Computed values

r2SCAN meta-GGA run on V_Si near the a-SiO2/a-InGaZnO4 interface, 1.8 Å from interface 1 on the amorphous SiO2 side (remark: one site in one model; a metastable level in HSE06; includes a wider rearrangement of the stack; the same calculation in HSE06 missed its lab check) finished: (0/-1) charge transition level above the VBM of amorphous InGaZnO4 = 1.29 eV
r2SCAN meta-GGA run on an O vacancy with 2 N in place of 2 O beside it near the interface of amorphous Al2O3 on amorphous InGaZnO4, 0.2 Å into the amorphous InGaZnO4 from interface 1 (remark: one site in one model; one charge is only metastable; involves a charge at which two N have bonded as N2 or its anion; the defect moves or rebonds away from this site; includes a wider rearrangement of the stack; an unsure charge correction; the same calculation in HSE06 missed its lab check) finished: (+3/+2) charge transition level above the VBM of amorphous InGaZnO4 = 2.17 eV, (+3/0) charge transition level above the VBM of amorphous InGaZnO4 = 1.78 eV, (+2/+1) charge transition level above the VBM of amorphous InGaZnO4 = 2.15 eV